orthorhombic ZnAuLa (#62) by r²SCAN → energy width ΔE of the hyperbolic window 0.00 eV, average interband ε₂ between 800 and 2500 nm 53